{"compound": "pristine Rh(111)", "system": "ordered monolayer of the phosphonic acid C10H6F17O3P (R-PO(OH)2 → RPO3H* + ½ H2, R = 1H,1H,2H,2H-perfluorodecyl), 3.22 molecules per nm², 2 per cell", "method": "r²SCAN+rVV10 on rev-vdW-DF2 geometries", "remark": "this kind of calculation missed its lab check; such changes were mostly too negative", "work function shift ΔΦ on coating [eV]": -0.59}
{"compound": "quartz (SiO2)", "space_group": "P3_221, trigonal", "system": "zirconium–zirconium defect pair (Zr_Si–Zr_Si), charge -1, spin 1/2, about C1 symmetry, nucleus: O with 1 Si at 1.59 Å and 1 Zr at 1.97 Å, 4.64 Å from the atom with the most spin", "method": "DD-PBE0 on HSE06 geometries", "remark": "a lower, rearranged state exists", "Fermi contact hyperfine coupling a_iso of ¹⁷O [MHz]": -14.9, "¹⁷O dipolar hyperfine coupling T (A∥ = a_iso + 2T) [MHz]": -2.98, "eQV_zz/h at the ¹⁷O nucleus [MHz]": -2.84, "local spin population from Voronoi analysis [electrons]": 0.018}
{"compound": "β-Si3N4(0001) with 6.0 NH2 and 6.0 NH per nm²", "system": "band of the Si-N stretch of NH2 bonded to Hf and Si (one mode per cell) at the reacting site before the step N-Hf(NH2)(NMe2)2* + NH3 → N-Hf(NH2)2(NMe2)* + HNMe2 (earlier: Hf(NMe2)4 binds at N-H and loses NMe2 as HNMe2, then NH3 replaces the grafted group's NMe2 with NH2, releasing HNMe2), 1.5 nm² cell", "method": "DFT (PBEsol)", "remark": "not checked against measurements; rough, from few k-points", "in-plane infrared intensity I_x + I_y per cell [km/mol]": 7.0}
{"compound": "hydroxylated monoclinic HfO2(-111) slab carrying 2.3 bridging and 2.3 terminal OH groups per square nanometer", "system": "band of the Hf-O stretch of OH bonded to two Hf (mixed with the bend of OH bonded to two Hf; antisymmetric Hf-O stretch of O bonded to four Hf; the higher in wavenumber of 2 such; one mode per cell) at the reacting site after the step O-HfCl3* + H2O → O-HfCl2(OH)* + HCl (earlier: HfCl4 binds at O-H and loses Cl as HCl), 1.3 nm² cell", "method": "r²SCAN+rVV10", "remark": "such values missed their lab check in r2SCAN+rVV10; the product may have lower forms", "band position (harmonic approximation) [cm^-1]": 605}
{"compound": "SiF3N(CH3)2 surface species on NiSi(010) with Ni and Si in the outermost layer (axis lengths b < a < c)", "method": "rev-vdW-DF2", "ΔE_ZPE upon adsorption [eV]": 0.02, "net QTAIM charge on the adsorbate [e]": -0.08, "work function change upon adsorption at one adsorbate per 1.16 nm² [eV]": -0.78, "top harmonic vibrational frequency of the adsorbed species [cm^-1]": 3018}
{"compound": "amorphous indium zinc oxide with an atomic In:Zn ratio of 5:1", "system": "In atom (with a share of the trapped electrons; neighbours O at 2.14, 2.18, 2.23, 2.32 and 2.45 Å; nearest metal In at 3.03 Å; 2.69 Å from the defect) at interstitial H (charge -1; as a hydroxyl; nearest metals In at 2.6 Å, In at 2.7 Å, In at 2.7 Å, In at 3.0 Å and In at 3.1 Å)", "method": "DFT (r2SCAN)", "remark": "such values missed their lab check, which had only other elements; a learned potential made the glass; it may ionize in a larger cell; metals trap two of the electrons, and in HSE06 such forms are almost never as stable as charge +1; includes a lasting rearrangement of the glass", "¹¹⁵In quadrupole coupling C_Q (eQV_zz/h) [MHz]": -182, "asymmetry parameter of the nuclear quadrupole interaction": 0.70}
{"compound": "c-BN", "system": "magnesium–hydrogen defect pair (Mg_B–H_i), charge -1, spin 1/2, about C3v symmetry, nucleus: N with 4 B at 1.54 to 1.57 Å, 3.17 Å from the atom with the most spin, mean of 3 alike", "method": "hybrid DFT (HSE06)", "remark": "this charge is never the stable one", "integrated p spin density inside the atomic PAW sphere [electrons]": 0.006}
{"compound": "aqueous cleavage of the Ge-N bond of Ge(OH)3-NHGeH3 (a cluster model of germanium oxynitride) by H2O2 (keeping its O-O bond)", "system": "3 further explicit waters, etchant at 1 mol/L, associative path", "method": "ωB97M-V/C-PCM//B3LYP-D4", "remark": "this method missed its lab check; the change with temperature is unreliable", "per-bond log10 TST rate (rate in s⁻¹) for 1 M etchant at T = 80 °C": 1.6}
{"compound": "gas-phase conversion of Al(CH3)(NH2)Cl to Al(NH2)2Cl via protonolysis by NH3 with release of CH4", "method": "PW6B95-D3(BJ)//ωB97X-D3(BJ)", "remark": "the same calculation in ωB97M-V missed its lab check on activation energies", "singlet TS enthalpy relative to isolated reactants (T = 298 K) [kJ/mol]": 34.2}
{"compound": "clean (10-10) surface of AlN", "system": "reaction AsH3(g) → AsH2* + H* (dissociative adsorption; AsH2 goes to the Al atom and H to the N atom) at two bonded surface atoms (bare Al and bare N), 1.23 nm² cell", "method": "r²SCAN+rVV10", "remark": "its k-points omit Γ, so the gap may be too wide", "energy of the slab's highest occupied state with respect to vacuum prior to reaction [eV]": -5.84, "energy of the slab's lowest unoccupied state relative to the vacuum level before reaction [eV]": -2.42}
{"compound": "shorted MIM structure with VN(001) plates and a (001)-oriented P4mm PbZr0.5Ti0.5O3 insulator", "system": "17 cation planes thick, ending in (Zr,Ti)O2, ordered alloy, rock-salt VN strained to fit the film, abrupt single-domain model, at the interface that the polarization points toward", "method": "r²SCAN+rVV10", "remark": "not checked against measurements", "surface density of contacts between the film's Zr and the electrode's V [per nm²]": 12.6, "minimum distance between Zr in the film and V in the electrode [Å]": 2.90, "avg. contact length, film Zr to electrode V [Å]": 2.90}
{"compound": "am-Ga2O3", "system": "Ga atom (bonded to 4 O; 3.15 Å from the defect) at an O vacancy (charge +2; the missing O was bonded to 3 Ga; nearest metals Ga at 1.9 Å, Ga at 1.9 Å, Ga at 2.0 Å, Ga at 3.1 Å and Ga at 3.2 Å)", "method": "DFT (r2SCAN)", "remark": "such values missed their lab check; a learned potential made the glass", "quadrupole interaction constant C_Q of the ⁷¹Ga nucleus [MHz]": 13.7, "asymmetry parameter of the nuclear quadrupole interaction": 0.80}
{"compound": "MoP", "space_group": "P-6m2, hexagonal", "system": "zinc diffusing by the vacancy mechanism, on Mo's site, paired with a vacancy of Mo", "method": "DFT (r2SCAN)", "remark": "a structure wasn't relaxed in its final electronic state", "Bader charge on Zn in the most stable configuration [e]": 0.72, "magnetic moment of Zn in the lowest-energy state [Bohr magnetons]": 0, "defect relaxation volume in the ground state [Å^3]": 1.2, "nearest zinc-phosphorus separation in the lowest-energy state [Å]": 2.48, "nearest zinc-molybdenum separation in the lowest-energy state [Å]": 3.07}
{"compound": "oxidative addition reaction RuCl2(CO)2 + CH4 → RuH(CH3)Cl2(CO)2 in the gas phase", "method": "transition-state theory with Eckart tunneling on ωB97M-V//ωB97X-D3(BJ)", "remark": "this method missed its lab check on rates; a lower saddle may exist; may be far slower at low pressure", "log₁₀[k_∞(100 °C)/(cm³ molec⁻¹ s⁻¹)]": -32.3, "log₁₀[k_∞(200 °C)/(cm³ molec⁻¹ s⁻¹)]": -28.2, "log₁₀[k_∞(300 °C)/(cm³ molec⁻¹ s⁻¹)]": -25.5, "log₁₀[k_∞(400 °C)/(cm³ molec⁻¹ s⁻¹)]": -23.5}
{"compound": "non-crystalline In–Ga–Zn oxide with [In]:[Ga]:[Zn] = 10:1:1", "system": "In atom (bonded to 5 O; 3.47 Å from the defect) at an O vacancy (charge 0; the missing O was bonded to 2 Ga and 1 Zn; nearest metals Ga at 1.5 Å, Ga at 1.7 Å, Zn at 2.1 Å, Ga at 3.2 Å and In at 3.5 Å)", "method": "DFT (r2SCAN)", "remark": "not checked against measurements; a learned potential made the glass; it may ionize in a larger cell; with the core hole its sign may differ", "initial-state chemical shift of the In 1s binding energy from its mean in the defect-free film [eV]": 0.06, "initial-state In 1s core-level shift (CLS) from the same atom's binding energy in the pristine structure [eV]": 0.01}
{"compound": "La2Hf2O7 in non-crystalline form", "system": "reaction La-O + HCl → La-Cl + H-O of one molecule with one La-O bond, at one 2.55 Å bond picked as typical, with the attacked La bonded to 8 O, and the leaving O to 1 Hf and 3 La at angles of 101°, 111° and 115° to the bond, in the product", "method": "r²SCAN+rVV10", "remark": "a learned potential made the glass; other bonds change too; the molecule falls apart with no barrier; the attacked bond doesn't fully break", "leaving-group distance d(La–O_lg) at the attacked La [Å]": 2.66, "distance between the attacked La and the Cl of the molecule [Å]": 3.14, "distance between the Cl of the molecule and the transferred H [Å]": 2.93, "O···H distance (leaving atom to transferred atom) [Å]": 0.98}
{"compound": "HfZrO4", "space_group": "Pc, monoclinic", "system": "aluminum–yttrium defect pair (Al_Zr–Y_Zr), polar orthorhombic phase, Hf and Zr in alternate (001) planes, charge -1, spin 1/2, about C1 symmetry, nucleus: Hf with 7 O at 2.03 to 2.30 Å, 2.3 Å from the atom with the most spin", "method": "hybrid DFT (HSE06)", "remark": "this charge is never the stable one; the isotropic part lacks core polarization", "¹⁷⁷Hf principal hyperfine coupling constant (smallest in magnitude) [MHz]": -9.52, "intermediate-magnitude principal value of the ¹⁷⁷Hf hyperfine tensor [MHz]": -9.60, "¹⁷⁷Hf principal hyperfine coupling constant (largest in magnitude) [MHz]": -10.3}
{"compound": "monolayer WSe2", "system": "etch step ClF3(g) → ClF2 (near the surface, with no covalent bond to it) + F (on 1 Se), where the ClF2 is held as an anion (ClF3 breaking its Cl-F bond), 1.51 nm² cell", "method": "r²SCAN+rVV10", "remark": "charges from the smooth valence density", "total Bader charge of the gas-derived atoms at the transition state [e]": -0.42, "sum of the Bader charges of the atoms from the gas phase (products adsorbed) [e]": -1.39}
{"compound": "O vacancy near the Al2O3/4H-SiC(0001) interface", "system": "0.5 Å into the amorphous Al2O3 from interface 2, the C face, (000-1), of 4H-SiC against Al2O3, total charge +1, reaction: H in the O vacancy → the vacancy + H on a nearby anion", "method": "DFT (r2SCAN)", "remark": "one path at one site in one model; the products have a lower arrangement; not checked against measurements", "backward barrier [eV]": 0.39}
{"compound": "otherwise clean AlAs(110)", "system": "reaction AsH3(g) + Cl* → AsH2* + HCl(g) (exchange with a surface group; the molecule's H atom bonds to the surface group's Cl atom, and the rest of the molecule stays on the surface) at a surface Al atom, a neighbouring As bears H, 1.36 nm² cell", "method": "r²SCAN+rVV10", "remark": "the saddle may be that of another motion; so low a frequency is only rough", "lower bound on the magnitude of the unstable-mode frequency at the transition state [cm^-1]": 59}
{"compound": "amorphous In-Ga-Zn oxide (In:Ga:Zn = 4:2:3)", "system": "O atom (bonded to 2 In and 2 Zn; 3.38 Å from the defect) at an O vacancy with one H 3.4 Å away (charge -1; as H on metal; the missing O was bonded to 1 In, 1 Ga and 2 Zn; the metals nearest to the vacant site are In at 1.4 Å, In at 2.1 Å, In at 2.1 Å, Zn at 3.0 Å and Ga at 3.4 Å)", "method": "DFT (r2SCAN)", "remark": "such values missed their lab check; a learned potential made the glass; metals trap two of the electrons, and in HSE06 such forms are almost never as stable as charge +1", "nuclear quadrupole coupling constant C_Q of ¹⁷O [MHz]": -1.89, "asymmetry parameter of the nuclear quadrupole interaction": 0.81}
{"compound": "gaseous SiF3(hmds)", "system": "name: (bis(trimethylsilyl)amino)trifluorosilane", "method": "r²SCAN-D4//ωB97X-D3(BJ)", "remark": "not checked against measurements", "vertical IP [eV]": 8.95, "adiabatic ionization energy [eV]": 8.60}
{"compound": "RuAl", "space_group": "Pm-3m, cubic", "system": "zirconium diffusing by the vacancy mechanism, starting from Zr on Ru's site and a vacancy of Ru, whose lowest pair has Zr moved to Al's site, rich limits set by the pure elements or spontaneous vacancies, ignoring other compounds", "method": "PBEsol on r²SCAN geometries", "remark": "the same calculation in r2SCAN missed its lab check; an upper bound; diffusion in real samples may be far faster", "Q with thermal equilibrium vacancies (Ru-rich limit) [eV]": 3.97, "Q with thermal equilibrium vacancies (Al-rich limit) [eV]": 2.72}
{"compound": "CH3OH* → CH3O* + H* on Mo(321) precovered with 9.0 CO/nm²", "system": "1.11 nm² cell", "method": "harmonic transition-state theory on RPBE//rev-vdW-DF2", "remark": "the layer has a lower arrangement that the search missed; the layer rearranges into a higher form than its reference, and a lower one may exist; the search may have missed a lower arrangement of the layer; any barrier to entering the layer is left out", "log10 γ (reaction probability per gas-phase collision with the surface, no blocking by the layer, 300 °C)": -7.8}